First-principles data

1. hydrolytic Si–O bond scission by water alone in aqueous SiF3-OTi(OH)3 (a molecular model of titanium silicate), associative pathway in pure water, 3 extra explicit H2O: LC-ωPBE-D3(BJ)/SMD//B3LYP-D4 (remark: this method missed its lab check; the vibrations don't confirm a saddle; the metal has fewer neighbors than in many solids, so may react far more easily than its film; the metal may hold too few waters; forms with a further bridge, which can be much lower, were left out) Gibbs energy barrier at 25 °C (largest rise from the reactants or any minimum reached first) 56.5 kJ/mol, log10 of the Eyring rate per bond in s⁻¹ (25 °C, in pure water) 2.9
2. aqueous-phase oxidation by H2O2 of the Si-H bond in silicon modeled as a Si(SiH3)3-H cluster, multistep oxidation in 1 M etchant with 2 extra explicit solvent waters: DLPNO-CCSD(T)/CBS//B3LYP-D4 plus ωB97M-V/SMD solvation (remark: this method missed its lab check) Gibbs energy barrier at 25 °C (largest rise from the reactants or any minimum reached first) 144.5 kJ/mol, log10 of the Eyring rate per bond in s⁻¹ (25 °C, 1 mol/L of etchant) -12.5
3. the aqueous cleavage of the Si-O bond of SiF3-OSiH3 (a cluster model of SiO2) by H3PO4, 2 further explicit waters, etchant at 1 mol/L, associative path: PBE0-D3(BJ)/SMD//B3LYP-D4 (remark: this method missed its lab check) Gibbs energy barrier at 25 °C (largest rise from the reactants or any minimum reached first) 53.8 kJ/mol, log10 of the Eyring rate per bond in s⁻¹ (25 °C, 1 mol/L of etchant) 3.4
4. Si–Si bond scission by HF2⁻ in water for the silicon model cluster Si(SiH3)F2–SiH3, no further explicit waters, etchant at 1 mol/L, associative path: ωB97M-V/SMD//B3LYP-D4 (remark: this method missed its lab check; with so few waters the barrier may be far off) Gibbs energy barrier at 25 °C (largest rise from the reactants or any minimum reached first) 61.0 kJ/mol, log10 of the Eyring rate per bond in s⁻¹ (25 °C, 1 mol/L of etchant) 2.1, log10 of the second-order Eyring rate constant per bond in L mol⁻¹ s⁻¹ (25 °C, dilute limit) 5.3
5. the aqueous cleavage of the Si-C bond of SiF3-CH=CH2 (a cluster model of a low-k film, as made or after a plasma) by OH⁻, 3 further explicit waters, etchant at 1 mol/L, an alternative to the lowest path found, associative path: DLPNO-CCSD(T)/CBS//B3LYP-D4 plus ωB97M-V/SMD solvation (remark: this method missed its lab check; rough, as a constrained structure stands in for a saddle) Gibbs energy barrier at 25 °C (largest rise from the reactants or any minimum reached first) 138.4 kJ/mol
6. Si-O bond breaking by H2O in the water-solvated SiH(GeH3)2-OH cluster model of SiGe, associative pathway in pure water, 3 extra explicit H2O: PBE0-D3(BJ)/SMD//B3LYP-D4 (remark: this method missed its lab check) Gibbs energy barrier at 25 °C (largest rise from the reactants or any minimum reached first) 82.4 kJ/mol, log10 of the Eyring rate per bond in s⁻¹ (25 °C, in pure water) -1.6
7. the aqueous oxidation of the Si-Si bond of SiH2F-SiH3 (a cluster model of silicon) by H2O2 with F⁻, 3 further explicit waters, etchant at 1 mol/L, its parts already together, multistep oxidation: ωB97M-V/C-PCM//B3LYP-D4 (remark: this method missed its lab check) Gibbs energy barrier at 25 °C (largest rise from the reactants or any minimum reached first, even off the path) 50.2 kJ/mol, log10 of the Eyring rate per bond in s⁻¹ (25 °C, 1 mol/L of preassociated etchant) 4.0
8. aqueous cleavage of the Si-Cl bond of Si(SiH3)3-Cl (a cluster model of silicon after a halogen's etch) by HO2⁻ (keeping its O-O bond), 3 extra explicit H2O, [etchant] = 1 M, associative pathway: r2SCAN-D4/SMD//B3LYP-D4 (remark: this method missed its lab check; rough, as its top isn't a saddle) Gibbs energy barrier at 25 °C (largest rise from the reactants or any minimum reached first) 17.8 kJ/mol, log10 of the Eyring rate per bond in s⁻¹ (25 °C, 1 mol/L of etchant) 9.7
9. Si-O bond breaking by H2O, with assistance from HF, in the water-solvated SiF3-OSiH3 cluster model of SiO2, 3 extra explicit H2O, [etchant] = 1 M, associative pathway: DLPNO-CCSD(T)/CBS//B3LYP-D4 plus ωB97M-V/SMD solvation (remark: this method missed its lab check; another of the molecules may react from a side branch more easily) Gibbs energy barrier at 25 °C (largest rise from the reactants or any minimum reached first) 56.1 kJ/mol
10. aqueous cleavage of the Ge-Ge bond of Ge(GeH3)3-GeH3 (a cluster model of germanium) by HF with H3O⁺, 3 additional explicit waters, 1 M preassociated etchant, dissociative mechanism: ωB97M-V/C-PCM//B3LYP-D4 (remark: this method missed its lab check; ωB97M-V's barriers for Ge and SiGe are far above those from measured etch rates) Gibbs energy barrier at 25 °C (largest rise from the reactants or any minimum reached first) 206.0 kJ/mol, log10 of the Eyring rate per bond in s⁻¹ (25 °C, 1 mol/L of preassociated etchant) -23.3
11. the aqueous oxidation of the Si-C bond of Si(OH)2F-CH3 (a cluster model of a low-k organosilicate) by HO2⁻, 3 further explicit waters, etchant at 1 mol/L, multistep oxidation: LC-ωPBE-D3(BJ)/SMD//B3LYP-D4 (remark: this method missed its lab check) Gibbs energy barrier at 25 °C (largest rise from the reactants or any minimum reached first) 158.0 kJ/mol, log10 of the Eyring rate per bond in s⁻¹ (25 °C, 1 mol/L of etchant) -14.9
12. the aqueous cleavage of the Si-O bond of Si(OH)3-OSi(OH)3 (a cluster model of SiO2) by H3PO4, no further explicit waters, etchant at 1 mol/L, associative path: LC-ωPBE-D3(BJ)/SMD//B3LYP-D4 (remark: this method missed its lab check) Gibbs energy barrier at 25 °C (largest rise from the reactants or any minimum reached first) 77.7 kJ/mol, log10 of the Eyring rate per bond in s⁻¹ (25 °C, 1 mol/L of etchant) -0.8
13. Si–N bond cleavage in Si(CH3)2(NH2)-NHSiH3 (a cluster model of SiCN) by H3PO4 together with H3O⁺ in aqueous solution, 1 M pre-complexed etchant, +3 explicit H2O, associative route: LC-ωPBE-D3(BJ)/SMD//B3LYP-D4 (remark: this method missed its lab check; the vibrations don't confirm a saddle; ωB97M-V's Si-N barriers are far below those from measured etch rates) Gibbs energy barrier at 25 °C (largest rise from the reactants or any minimum reached first) 20.6 kJ/mol, log10 of the Eyring rate per bond in s⁻¹ (25 °C, 1 mol/L of preassociated etchant) 9.2
14. aqueous cleavage of the Si-O bond of SiF-O at a corner of the prism Si6O9, on the edge between its two triangles, whose other corners bear H (a cluster model of SiO2) by water, extra explicit H2O: 3, medium: pure water, path: associative, not the lowest found: ωB97M-V/C-PCM//B3LYP-D4 (remark: this method missed its lab check) Gibbs energy barrier at 25 °C (largest rise from the reactants or any minimum reached first) 69.1 kJ/mol
15. reaction of the HF2⁻ anion with Si(OSiH3)(OH)2–OSiH3 (model compound for SiO2) that cleaves the Si–O linkage in water, 4 extra explicit H2O, [etchant] = 1 M, associative pathway: ωB97M-V/SMD//B3LYP-D4 (remark: this method missed its lab check) Gibbs energy barrier at 25 °C (largest rise from the reactants or any minimum reached first) 42.5 kJ/mol, log10 of the Eyring rate per bond in s⁻¹ (25 °C, 1 mol/L of etchant) 5.3, log10 of the second-order Eyring rate constant per bond in L mol⁻¹ s⁻¹ (25 °C, dilute limit) 5.3
16. wet-etch step in which aqueous HCl breaks the In-O bond of In(OH)2(H2O)-OZn(OH)(H2O)2 (cluster model of an IGZO- or ITO-type oxide of In, Ga, Zn or Sn), alternative to the lowest reaction path found, bond from metal to entering group formed first, 3 extra explicit waters, c(etchant) = 1 mol/L, etchant fragments already together: PBE0-D3(BJ)/SMD//B3LYP-D4 (remark: this method missed its lab check; the metal has fewer neighbors than in many solids, so may react far more easily than its film; the metal may hold too few waters; ωB97M-V's barriers on metals are below measured ones; forms with a further bridge, which can be much lower, were left out) Gibbs energy barrier at 25 °C (largest rise from the reactants or any minimum reached first) 25.6 kJ/mol